DFT results

Co6Ga5Al [Cmmm, #65] by HSE06 -> density of states within about 0.4 eV of the Fermi energy 0.324 states/eV per atom
majindeite (Mg2Mo3O8), W_{Mo}, on 1 of 6 sublattice sites by vdW-DF2 (remark: doubtful: it includes the strain energy of another functional's geometry) -> energy of substitution -0.06 eV
SrMgHfZrSb4 [P-1] by PBEsol (remark: doubtful) -> density of states within about 0.4 eV of the Fermi energy 0.347 states/eV per atom
Zr4AlC3 [P63/mmc, #194], neutral C_{i}, 48 atoms/cell by r²SCAN+SOC -> density of states within about 0.4 eV of the Fermi energy 0.233 states/eV per atom